DFT results

Q: What does DFT (PBEsol) give for Al<sub>4</sub>GaInSb<sub>6</sub> (P3m1)?
A: The density is 4.741 g/cm³, the mean distance to the nearest neighbour is 2.668 Å, the lattice constant a is 4.390 Å, the lattice constant c is 21.47 Å and the mean distance from the Sb site to its 4 nearest neighbours is 2.687 Å.

Task: estimate the PBE+D3(BJ) result for Nb<sub>2</sub>S<sub>3</sub>Se (P3m1).
Answer: density 5.166 g/cm³, mean distance to the nearest neighbour 2.486 Å, lattice constant a 3.332 Å, lattice constant c 12.06 Å and mean distance from the Nb site to its 6 nearest neighbours 2.498 Å

Task: estimate the DFT-LDA result for Mo<sub>2</sub>Se<sub>3</sub>Te (Imm2) (-3% biaxial strain parallel to (010)).
Answer: hole mass (harmonic mean over directions) 0.686 m_e

Task: estimate the MACE-MPA-0 (machine-learned potential) result for Ta<sub>2</sub>AgKO<sub>6</sub> (R32) (remark: doubtful).
Answer: shear modulus (Hill average) 99.92 GPa, Young's modulus (Hill average) 254.2 GPa, Poisson's ratio (Hill average) 0.272, longitudinal speed of sound in a polycrystal 6.415 km/s, transverse speed of sound in a polycrystal 3.591 km/s and elastic Debye temperature 506.6 K

Q: What does SevenNet-0 (machine-learned potential) give for Al<sub>3</sub>IrRu<sub>4</sub>Ti<sub>2</sub> (P4mm) (-2.4% biaxial strain parallel to (001), zero out-of-plane strain)?
A: The energy relative to the unstrained cell is 25.05 meV/atom and the mean in-plane stress, positive in tension is -13.03 GPa.

Task: estimate the DFT (PBE) result for Co<sub>3</sub>ScP<sub>2</sub> (P6/mmm) (+2.4% [1-100]/[0001] shear strain).
Answer: density of states within about 0.2 eV of the Fermi level 0.641 states/eV per atom, spin polarisation near the Fermi level 13.10 %, largest spin moment on one atom 0.050 μB, energy relative to the unstrained cell 2.135 meV/atom and shear stress 2.278 GPa

Task: estimate the MACE-MPA-0 (machine-learned potential) result for Al<sub>3</sub>Ga<sub>2</sub>Sc<sub>3</sub>N<sub>8</sub> (Cm).
Answer: volume 10.0 Å³/atom

Task: estimate the PET-OMat-S (machine-learned potential) result for Ni<sub>2</sub>PtCo (R-3m).
Answer: volume 12.3 Å³/atom

Q: What does r2SCAN meta-GGA give for Ta2ReMoP4 (P3m1)?
A: The volume is 15.0 Å³/atom.

Task: estimate the PBEsol+D3 result for Si<sub>2</sub>GeO<sub>6</sub> (C222) (-1% uniaxial strain parallel to [100]).
Answer: volume 14.4 Å³/atom

Task: estimate the DFT (PBEsol) result for Zn<sub>4</sub>S<sub>3</sub>Se (P3m1) (+1.5% biaxial strain parallel to (11-20)) (remark: without LO-TO splitting).
Answer: highest zone-center phonon 325 cm-1

Task: estimate the MACE-MPA-0 (machine-learned potential) result for NbVCSi (R3m).
Answer: formation energy -0.47 eV/atom